At the r²SCAN molecular dynamics level, one impact of a neutral 25 eV O atom on reconstructed β-Si<sub>3</sub>N<sub>4</sub>(0001) surface, free of adsorbates (impinging along the normal, 0.1 Å from the highest Si atom, its line 0.10 Å from an Si 0.6 Å down from the top and 1.66 Å from an N at the top, 0 K slab, depth counted downward from the host's highest atom, negative above it) (remark: one trajectory, not a mean) shows an E<sub>kin</sub>,proj(t = 0.5 fs) of 25.11 eV, an E<sub>kin</sub>,proj(t = 4.1 fs) of 25.26 eV, an E<sub>kin</sub>,proj(t = 7.7 fs) of 25.68 eV, an E<sub>kin</sub>,proj(t = 11.3 fs) of 24.93 eV, an E<sub>kin</sub>,proj(t = 14.9 fs) of 3.41 eV and an E<sub>kin</sub>,proj(t = 18.8 fs) of 3.49 eV.